Computed values

wurtzite GaN co-doped with Zn (4.17% of cation sites) and Ti (4.17% of cation sites), stress-free, Ga44Zn2Ti2N48 SQS supercell, one configuration | r2SCAN+rVV10 | mean Born effective charge of Ga (perpendicular to c): 2.66 e | mean Born effective charge of Ga (along c): 2.80 e | mean Born effective charge of Zn (perpendicular to c): 1.88 e | mean Born effective charge of Zn (along c): 2.03 e | mean Born effective charge of Ti (perpendicular to c): 3.26 e | mean Born effective charge of Ti (along c): 3.83 e
Ga-doped, O-deficient tetragonal Hf0.5Zr0.5O2 (P42/nmc) with Ga on 12.5% of cation sites and compensating vacancies on 3.12% of O sites, epitaxially strained to the (111) plane of the polar phase at +2% biaxial strain, in its own lowest-energy orientation, single Hf14Zr14Ga4O62 SQS | r2SCAN+rVV10 (remark: the tetragonal cell is distorted, and is tetragonal only on average) | mean Born effective charge of Ga: 3.32 e | mean Born effective charge of Hf: 5.14 e | mean Born effective charge of Zr: 5.28 e | mean Born effective charge of O: -2.57 e
wz-Ga0.75Sc0.25N with a cation-site Al concentration of 16.7%, stress-free, Ga28Sc12Al8N48 SQS supercell, one configuration | r2SCAN+rVV10 | mean Born effective charge of Ga (perpendicular to c): 2.67 e | mean Born effective charge of Ga (along c): 2.77 e | mean Born effective charge of Al (perpendicular to c): 2.67 e | mean Born effective charge of Al (along c): 2.78 e | mean Born effective charge of Sc (perpendicular to c): 3.01 e | mean Born effective charge of Sc (along c): 3.29 e
polar orthorhombic (Pca21) ZrO2 with Ga on 6.25% of the cation sites and compensating vacancies on 1.56% of the O sites, (111) film at +2% biaxial strain, one quasi-random Zr30Ga2O63 cell | r2SCAN+rVV10 | mean Born effective charge of Ga: 3.49 e | mean Born effective charge of Zr: 5.33 e | mean Born effective charge of O: -2.65 e
wurtzite GaN with Mg on 8.33% of the cation sites and Zr on 8.33% of the cation sites, (0001) film at -2% biaxial strain, one quasi-random Ga40Mg4Zr4N48 cell | r2SCAN+rVV10 | mean Born effective charge of Ga (perpendicular to c): 2.63 e | mean Born effective charge of Ga (along c): 2.79 e | mean Born effective charge of Mg (perpendicular to c): 1.87 e | mean Born effective charge of Mg (along c): 2.07 e | mean Born effective charge of Zr (perpendicular to c): 3.89 e | mean Born effective charge of Zr (along c): 4.17 e
wz-GaN with a cation-site Gd concentration of 16.7%, (0001)-oriented film at +3% biaxial strain, single Ga40Gd8N48 special quasirandom structure | r2SCAN+rVV10 | mean Born effective charge of Ga (perpendicular to c): 2.73 e | mean Born effective charge of Ga (along c): 2.79 e | mean Born effective charge of Gd (perpendicular to c): 3.14 e | mean Born effective charge of Gd (along c): 3.65 e | mean Born effective charge of N (perpendicular to c): -2.80 e | mean Born effective charge of N (along c): -2.94 e
wz-GaN with a cation-site B concentration of 4.17%, (0001)-oriented film at +3% biaxial strain, single Ga46B2N48 special quasirandom structure | r2SCAN+rVV10 | mean Born effective charge of Ga (perpendicular to c): 2.67 e | mean Born effective charge of Ga (along c): 2.79 e | mean Born effective charge of B (perpendicular to c): 2.47 e | mean Born effective charge of B (along c): 2.35 e | mean Born effective charge of N (perpendicular to c): -2.66 e | mean Born effective charge of N (along c): -2.77 e
wurtzite GaN co-doped with Ca (8.33% of cation sites) and Zr (8.33% of cation sites), (0001)-oriented film at -2% biaxial strain, single Ga40Ca4Zr4N48 special quasirandom structure | r2SCAN+rVV10 | mean Born effective charge of Ga (perpendicular to c): 2.64 e | mean Born effective charge of Ga (along c): 2.79 e | mean Born effective charge of Ca (perpendicular to c): 2.22 e | mean Born effective charge of Ca (along c): 2.38 e | mean Born effective charge of Zr (perpendicular to c): 3.92 e | mean Born effective charge of Zr (along c): 4.29 e
monoclinic HfO2, space group P21/c, with Ga on 9.38% and P on 9.38% of cation sites, stress-free, Hf26Ga3P3O64 SQS supercell, one configuration | r2SCAN+rVV10 | mean Born effective charge of Ga: 3.45 e | mean Born effective charge of Hf: 5.09 e | mean Born effective charge of P: 4.07 e | mean Born effective charge of O: -2.42 e
wz-GaN with a cation-site Gd concentration of 33.3%, (0001)-oriented film at -3% biaxial strain, single Ga32Gd16N48 special quasirandom structure | r2SCAN+rVV10 | mean Born effective charge of Ga (perpendicular to c): 2.68 e | mean Born effective charge of Ga (along c): 2.82 e | mean Born effective charge of Gd (perpendicular to c): 3.30 e | mean Born effective charge of Gd (along c): 3.39 e | mean Born effective charge of N (perpendicular to c): -2.89 e | mean Born effective charge of N (along c): -3.01 e
wz-GaN with a cation-site B concentration of 16.7%, (0001)-oriented film at -2% biaxial strain, single Ga40B8N48 special quasirandom structure | r2SCAN+rVV10 | mean Born effective charge of Ga (perpendicular to c): 2.59 e | mean Born effective charge of Ga (along c): 2.75 e | mean Born effective charge of B (perpendicular to c): 2.37 e | mean Born effective charge of B (along c): 2.47 e | mean Born effective charge of N (perpendicular to c): -2.55 e | mean Born effective charge of N (along c): -2.70 e
wz-GaN with a cation-site Lu concentration of 16.7%, stress-free, Ga40Lu8N48 SQS supercell, one configuration | r2SCAN+rVV10 | mean Born effective charge of Ga (perpendicular to c): 2.67 e | mean Born effective charge of Ga (along c): 2.78 e | mean Born effective charge of Lu (perpendicular to c): 2.84 e | mean Born effective charge of Lu (along c): 3.19 e | mean Born effective charge of N (perpendicular to c): -2.70 e | mean Born effective charge of N (along c): -2.85 e
wz-GaN with a cation-site Gd concentration of 8.33%, (0001)-oriented film at +3% biaxial strain, single Ga44Gd4N48 special quasirandom structure | r2SCAN+rVV10 | mean Born effective charge of Ga (perpendicular to c): 2.71 e | mean Born effective charge of Ga (along c): 2.80 e | mean Born effective charge of Gd (perpendicular to c): 3.12 e | mean Born effective charge of Gd (along c): 3.64 e | mean Born effective charge of N (perpendicular to c): -2.74 e | mean Born effective charge of N (along c): -2.87 e
wurtzite GaN co-doped with Li (8.33% of cation sites) and Nb (8.33% of cation sites), stress-free, Ga40Li4Nb4N48 SQS supercell, one configuration | r2SCAN+rVV10 | mean Born effective charge of Ga (perpendicular to c): 2.70 e | mean Born effective charge of Ga (along c): 2.84 e | mean Born effective charge of Li (perpendicular to c): 0.95 e | mean Born effective charge of Li (along c): 1.16 e | mean Born effective charge of Nb (perpendicular to c): 4.22 e | mean Born effective charge of Nb (along c): 4.86 e
wurtzite GaN with La on 41.7% of the cation sites, stress-free, one quasi-random Ga28La20N48 cell | r2SCAN+rVV10 | mean Born effective charge of Ga (perpendicular to c): 2.74 e | mean Born effective charge of Ga (along c): 2.82 e | mean Born effective charge of La (perpendicular to c): 3.89 e | mean Born effective charge of La (along c): 3.97 e | mean Born effective charge of N (perpendicular to c): -3.22 e | mean Born effective charge of N (along c): -3.30 e
wz-GaN with a cation-site Y concentration of 16.7%, (0001)-oriented film at -2% biaxial strain, single Ga40Y8N48 special quasirandom structure | r2SCAN+rVV10 | mean Born effective charge of Ga (perpendicular to c): 2.64 e | mean Born effective charge of Ga (along c): 2.77 e | mean Born effective charge of Y (perpendicular to c): 3.28 e | mean Born effective charge of Y (along c): 3.44 e | mean Born effective charge of N (perpendicular to c): -2.75 e | mean Born effective charge of N (along c): -2.88 e